Calculated properties

At the r2SCAN level, NbSi2 (P6222) shows a mean Bader charge on niobium of 0.88 e and a mean Bader charge on silicon of -0.44 e.
At the HSE06 ΔSCF on r2SCAN geometries level, a Ga atom (neighbours O at 1.80, 1.85, 1.85 and 1.91 Å; nearest metal Zn at 2.85 Å; 2.08 Å from the defect) at an O vacancy (charge +2; the missing O was bonded to 3 Ga and 1 Zn; nearest metals Ga at 2.1 Å, Ga at 2.3 Å, Ga at 2.3 Å, Zn at 2.4 Å and Ga at 3.0 Å) in amorphous In-Ga-Zn oxide (In:Ga:Zn = 1:3:2) (remark: not checked against measurements; a learned potential made the glass; without the cell's charged background, about 0.2 eV higher per unit of positive charge) shows a Ga 2p binding energy relative to the average for gallium in the defect-free film of 0.73 eV.
According to transition-state theory on PBEsol with r2SCAN+rVV10's prefactor, a single S adatom on the Al(100) surface (remark: the same calculation in r2SCAN+rVV10 missed its lab check on barriers) has a jump rate per path along the easiest diffusion direction at 25 °C of 5.4e+08 s⁻¹, a jump rate per path along the easiest diffusion direction at 100 °C of 3.2e+09 s⁻¹, a jump rate per path along the easiest diffusion direction at 250 °C of 2.5e+10 s⁻¹ and a jump rate per path along the easiest diffusion direction at 400 °C of 7.6e+10 s⁻¹.
At the TASK on r2SCAN+rVV10 geometries level, a short-circuited TaN(111)/Hf0.5Zr0.5O2(001)/TaN(111) capacitor with a polar Pca2_1 film and Ta-terminated electrodes (thickness 8 cation planes, ordered alloy, NaCl-type TaN strained to the film, abrupt single-domain model, cubic fluorite as the polarization reference, top interface with 1/2 additional N per outermost cation, polarization down (away from the top)) (remark: not checked against measurements; an electrode reconstructed; an electrode reconstructed in the reference capacitor) shows an n-type Schottky barrier shift at the top interface with respect to the stoichiometric case of 0.07 eV.
According to LAK on r2SCAN geometries, MgZnO2 (Pmc21) with Ge on 12.5% of the Zn sites (2.6×10²¹ cm⁻³) (ordered alloy, periodic array of neutral dopants, at the undoped r2SCAN lattice, site symmetry m, no spin-orbit coupling) (remark: not checked against measurements; the host is distorted throughout the cell; another form is close in energy, and other methods may prefer it) has a relative conduction band velocity at EF assuming one electron per dopant (doped over undoped, with the dopant-array band-folding correction) of 0.81, an unfolded CB spectral weight at EF assuming 1 e⁻ per dopant of 78 %, a Ge-projected weight of the conduction band at the EF expected for one electron per dopant of 7.0 % and a fraction of the conduction band on the replaced host atom prior to doping, at the filling level for one electron per dopant of 4.0 %.
According to rev-vdW-DF2, the elementary step Al(N(CH3)2)2* + Ti(CH3)Cl3* → Al(N(CH3)2)2Cl* + Ti(CH3)Cl2* over Al3Ti(110) with Al termination (remark: this method missed its lab check) has an activation energy relative to the separately adsorbed reactants of 0.59 eV.
At the r2SCAN+rVV10 level, the band of the antisymmetric Si-H stretch of SiH3 bonded to Si (4 modes per cell) at the reacting site after the step Si2H6(g) → SiH3* + SiH3* (at two neighbouring top atoms (bare Si and bare Si)) on otherwise H-passivated (111) surface of Si (supercell cross-section 1.2 nm²) (remark: the product may have lower forms) shows an average length of the stretching bonds of 1.485 angstrom and a Cartesian interatomic force constant along the bond of 16.6 eV/Å².
At the HSE06 on r2SCAN+rVV10 geometries level, F replacing O at the 180° (21-30) DW in wurtzite-phase ZnO (IDB* structure, kink-kink separation 2.5 cells, kink-mediated wall motion using the existing kinks, defect charge state q = +1, areal density 1/(89 Å²) on the wall) (remark: not checked against measurements) shows a pristine-wall migration barrier for the same area of wall of 0.486 eV.
At the LAK on r2SCAN geometries level, an O atom (bonded to 3 Ga and 1 Zn; to 2 Ga and 1 Zn without the defect; 1.76 Å from the defect) at an O vacancy holding one H (charge -1; as H on metal; the missing O was bonded to 3 Ga; nearest metals Ga at 1.5 Å, Ga at 2.0 Å, Zn at 2.7 Å, Ga at 2.8 Å and Zn at 3.4 Å) in non-crystalline Ga-Zn oxide of metal composition Ga:Zn = 2:1 (remark: such values missed their lab check; a learned potential made the glass; metals trap two of the electrons) shows a C_Q (e²qQ/h) of ¹⁷O of 2.64 MHz.
At the r2SCAN+rVV10 level, the band of the antisymmetric C-H stretch of CH2 bonded to C and N (2 modes per cell) at the reacting site before the step O-SiH2(NEt2)* + H2O → O-SiH2(OH)* + HNEt2 (earlier: SiH2(NEt2)2 binds at O-H and loses NEt2 as HNEt2) on amorphous InGaZnO4 slab bearing 6.9 OH per square nanometer of surface (supercell cross-section 1.2 nm²) (remark: one small patch, and a learned potential made the glass) shows an average length of the stretching bonds of 1.096 angstrom and a Cartesian interatomic force constant along the bond of 28.9 eV/Å².
At the BEEF-vdW on rev-vdW-DF2 geometries level, an ordered monolayer of the phosphonic acid C11H25O3P (R-PO(OH)2 → RPO3H* + ½ H2, R = undecyl) on bare Rh(111) substrate (molecules packed at 3.22 per nm², 1 to a cell) (remark: not checked against measurements) shows a grafting energy per molecule from the vapour onto the ungrafted surface (favourable when negative) of -1.76 eV and a work function of the bare surface of 5.37 eV.
At the binary-encounter-Bethe (BEB) theory on G0W0 levels//ωB97X-D3(BJ) level, gaseous SiH2Cl2 (name: dichlorosilane (DCS)) (remark: not checked against measurements) shows a total electron impact ionisation cross-section at 12 eV of 0.00779 Å², a total electron impact ionisation cross-section at 15 eV of 1.12 Å², a total electron impact ionisation cross-section at 20 eV of 3.80 Å², a total electron impact ionisation cross-section at 30 eV of 7.41 Å², a total electron impact ionisation cross-section at 50 eV of 10.1 Å² and a total electron impact ionisation cross-section at 70 eV of 10.4 Å².
At the DD-RSH-CAM level, interstitial H in zinc-blende CdTe (F-43m) shows a minimum H–Te interatomic distance in charge state +1 of 1.66 angstrom and a minimum H–Cd interatomic distance in charge state -1 of 1.97 angstrom.
According to r2SCAN+rVV10, polar orthorhombic (Pca21) Hf0.5Zr0.5O2 with Sr on 6.25% of the cation sites and compensating vacancies on 3.12% of the O sites (epitaxially strained to the (111) plane of the polar phase at -2% biaxial strain, in its own lowest-energy orientation, single Hf15Zr15Sr2O62 SQS) has a cell volume per cation of 33.41 Å^3 and an in-plane film stress, averaged over the two in-plane directions (tensile > 0) of -7.0 GPa.
According to HSE06, the arsenic–arsenic complex (As_Ge–As_Ge) in rutile germanium(IV) oxide (charge +1, spin 1/2, about C2v symmetry, nucleus: O with 2 Ge at 1.87 to 1.88 Å and 1 As at 1.94 Å, 1.94 Å from the atom with the most spin, mean of 2 alike) (remark: this charge is never the stable one) has an isotropic hyperfine parameter a for ¹⁷O of -116 MHz, a ¹⁷O anisotropic hfi parameter (A∥ − a)/2 of -11.6 MHz, a nuclear quadrupole coupling constant of ¹⁷O of 8.30 MHz, a η_EFG of 0.25, a ∫(ρ↑ − ρ↓) dV over the atom's Voronoi cell of 0.075 electrons and a PAW-sphere s spin population of the atom of 0.013 electrons.
According to PBEsol ΔSCF on r2SCAN geometries, a Si atom (bonded to 3 O at 1.61 to 1.67 Å and 1 Si at 2.51 Å; 1.2 Å from the defect's centre; 3.5 Å into the amorphous SiO2 from the electrode's outer plane) at an O vacancy (3.8 Å into the amorphous SiO2 from the electrode's outer plane) in a stack of Ru(0001)/amorphous SiO2/Ru(0001) with an excess of 1.1 O atoms nm⁻² (remark: atoms' shifts narrowly missed their lab check; one small model of the interface; the oxide's binding energies are probably too high) has a Si 2p CEBE (zero at EF, scale calibrated to one measured line) of 101.89 eV.
According to binary-encounter-Bethe (BEB) theory on Hartree-Fock orbitals with an ωB97M-V threshold, gaseous Pt(OAc) (name: (acetato)platinum) (remark: not checked against measurements; its ionization threshold is unsure) has an electron collisional ionisation rate coefficient in a Maxwellian plasma with kT_e = 2 eV of 3.9e-16 m³/s and an electron collisional ionisation rate coefficient in a Maxwellian plasma with kT_e = 3 eV of 2.9e-15 m³/s.
At the r2SCAN on r2SCAN+rVV10 geometries level, the reaction Si-O + HCl → Si-Cl + H-O of one molecule with one Si-O bond in B- and P-doped silica glass with B:P:Si = 3:2:14 (simulated as Si28B6P4O75) (3-bond average, typical sites) (remark: barely checked against measurements; the glass is a bond-switching model; probably about 0.2 eV too low, to judge by coupled cluster on molecules; at some sites the attacked bond doesn't fully break) shows a TS energy (relative to the isolated molecule and bare glass) of 1.84 eV and an E_act with respect to the molecule's most favorable state next to the bond of 1.98 eV.
At the ωB97X-D3(BJ) level, gaseous CoCp(CO)(NCMe) (name: (acetonitrile)(carbonyl)(cyclopentadienyl)cobalt) (remark: a ground state's spin is unsure) shows a minimum Co–C distance between central atom and ligand of 1.740 angstrom, a largest Co–C separation between centre and ligand of 2.124 angstrom, an interatomic distance d(Co-N) of 1.860 angstrom, a C–Co–Cp(centroid) angle of 134 degrees, an angle between the Co–C and Co–N bonds of 95 degrees and a Cg–Co–N angle (Cg = Cp ring centroid) of 131 degrees.
According to r2SCAN+rVV10, a 6-atom Zn cluster on bare TiN(100) (lowest form found, unreacted with the surface) (remark: this method missed its lab check; a larger cell may hold a lower, longer shape) has an Eb = [n E_adatom/slab − E_cluster/slab − (n − 1) E_slab]/n of 0.66 eV, an E_(N−1) + E1 − EN (adsorbed clusters and isolated adatom) of 1.19 eV, a formation energy per metal atom (reference: bulk metal) of 0.61 eV, an Eb/n relative to isolated gas-phase atoms (positive = bound) of 1.08 eV, an E_frag (4 + 2 atoms, fragments adsorbed) of 1.37 eV and an E_frag (3 + 3 atoms, fragments adsorbed) of 1.81 eV.
At the optB88-vdW//rev-vdW-DF2 level, the dissociation of adsorbed HCOOH into adsorbed HCOO and H on CH3-precovered Ru(0001) (5.9 CH3 per nm²) (cell cross-section 1.02 nm^2) (remark: the same calculation in rev-vdW-DF2 missed its lab check on clean surfaces' barriers; any barrier to entering the layer is left out) shows a transition-state energy referenced to the vapour-phase reactant of -0.72 eV.
At the PBEsol level, the band of the scissor of CH2 bonded to C and Ir (mixed with the bend of CH bonded to two C and Ru; one mode per cell) at the reacting site after the step Ru(EtCp)2 → C14H17Ru* + H* (Ru(EtCp)2 dissociates at a C-H bond of an ethyl's CH3) on bare Ir(111) (1.0 nm² cell) (remark: not checked against measurements; the product may have lower forms) shows a per-cell infrared absorption intensity for light polarized normal to the surface of 0.5 km/mol.
At the r2SCAN-D4//ωB97X-D3(BJ) level, the reactant-side complex (gas-phase ligand exchange, SnH2Cl2 + BH3 → SnH3Cl + BH2Cl) (spin-zero state) (remark: not checked against measurements) shows a relative enthalpy ΔH at 298 K (isolated reactants taken as zero) of -70.3 kJ/mol.
At the RPBE//r2SCAN+rVV10 level, the reaction La* + dmpe(g) → La(dmpe)* (dmpe = 1,2-bis(dimethylphosphino)ethane) at a top La atom (originally bonded to 8 Cl) on LaCl3(10-10) (1.96 nm² cell) (remark: not checked against measurements) shows a reaction energy of the ligand's uptake of -0.44 eV.
According to HSEsol, Sn on Zn's site next to a vacancy of Zn in wurtzite ZnO (P63mc) (in its lowest form at each charge) (remark: not checked against measurements) has a relaxation volume at charge +2, Fermi level at the top of the valence band of 8.8 Å^3, a charge-state +2 relaxation volume, Fermi level pinned to the conduction band edge of 13.5 Å^3, a gradient of formation energy against tensile biaxial strain, (001) plane, charge +2, p-type limit (EF at VBM) of -269 meV/%, a strain sensitivity of the defect formation energy under [100] uniaxial tensile stress, signed minimum over orientations (q = +2, Fermi level at VBM) of -75 meV/% and a maximum strain derivative of the defect formation energy over orientations, uniaxial tension along [100], charge state +2, Fermi level at the VBM of -73 meV/%.
According to r2SCAN, an O atom (bonded to 2 Ga and 1 Zn; 3.17 Å from the defect) at interstitial H (charge +1; as a hydroxyl; nearest metals Ga at 2.4 Å, Ga at 2.5 Å, Ga at 2.5 Å, Zn at 3.0 Å and Ga at 3.1 Å) in non-crystalline Ga-Zn oxide of metal composition Ga:Zn = 5:1 (remark: not checked against measurements; a learned potential made the glass; without the cell's charged background, about 0.2 eV higher per unit of positive charge; with the core hole its sign may differ) has an initial-state ΔBE(O 1s) vs. the O mean in the defect-free film of -0.14 eV and a defect-induced initial-state shift in the O 1s binding energy of the same atom of 0.08 eV.
At the RPBE//rev-vdW-DF2 level, SiH3 adsorbed on Si-terminated IrSi(011) (axes b < a < c) precovered with 8.9 CH3 per nm² (cell cross-section 1.57 nm^2) (remark: the same calculation in rev-vdW-DF2 missed its lab check on clean surfaces; the layer has a lower arrangement that the search missed) shows a formation energy ΔEf with respect to gaseous SiH4 and H2 of 0.24 eV.
At the r2SCAN level, a near-interface F-decorated C_Si defect in the polar-face SiO2/4H-SiC stack (depth 5.8 Å in the 4H-SiC, SiO2 on Si-face (0001), interface 1) (remark: one site in one model; not checked against measurements) shows a dissociation energy for release of a free F atom, defect charge q = +1 in both initial and final states of 1.49 eV, a dissociation energy for release of a free F atom, defect charge q = 0 in both initial and final states of -0.37 eV, a BE w.r.t. free F atom (positive = bound, midgap EF in 4H-SiC) of -0.17 eV and a F binding energy relative to the gas-phase atom (positive when bound, electron chemical potential at the 4H-SiC CBM) of 0.98 eV.
According to r2SCAN, an O atom (bonded to 1 In, 1 Ga and 1 Zn; 3.11 Å from the defect) at an O vacancy holding one H (charge -1; as H on metal; the missing O was bonded to 1 In, 1 Ga and 1 Zn; nearest metals Ga at 1.8 Å, Zn at 2.5 Å, In at 2.6 Å, Zn at 3.0 Å and In at 3.5 Å) in amorphous InGaZnO_x (In/Ga/Zn molar ratio 4/2/3) (remark: not checked against measurements; a learned potential made the glass; it may ionize in a larger cell; metals trap two of the electrons, and in HSE06 such forms are almost never as stable as charge +1; without the cell's charged background, about 0.2 eV higher per unit of positive charge; with the core hole its sign may differ) has an initial-state ΔBE(O 1s) vs. the O mean in the defect-free film of -0.34 eV and a defect-induced initial-state shift in the O 1s binding energy of the same atom of 0.12 eV.
According to rev-vdW-DF2, an ordered monolayer of C6H6O (R-OH → RO* + ½ H2, R = phenyl) on bare Au(111) substrate (molecules packed at 3.92 per nm², 2 to a cell) (remark: without the herringbone reconstruction) has an average number of bonds to the surface of 1.5 per molecule, a mean O_ads–Au_surf bond length of 2.24 angstrom and a C–Au adsorption bond length (C of the molecule, Au of the surface) of 2.44 angstrom.
At the harmonic transition-state theory on RPBE//rev-vdW-DF2 level, the reaction Ni(tmeda)Cl* → NiCl* + tmeda* on Ni(111) (tmeda: tetramethylethylenediamine) (remark: only an estimate, as no saddle converged) shows a log10 of the forward rate constant in s⁻¹ at 200 °C of -3.3, a log10 of the forward rate constant in s⁻¹ at 300 °C of -0.4, a log10 of the forward rate constant in s⁻¹ at 400 °C of 1.6 and a log10(k_rev/s⁻¹) at 300 °C, per site at unit coverages of 10.1.
At the PBEsol level, Co_Si at the coincidence interface of tetragonal WSi2(110) with 3C-SiC(111) terminated by Si (one solute per 0.71 nm² of interface, lattice-matched at 4:9 surface cells with a 0.2° twist, mismatch strain of -1.7% and -2.5% taken up by SiC) (remark: the same calculation in r2SCAN missed its lab check; an idealized interface, with no sites tried inside the SiC; includes a transfer of charge that parted faces wouldn't have) shows a solute-induced change in the work of separation per solute atom in the Rice-Wang model, solute on the SiC side after fracture (negative = embrittling) of 1.45 eV.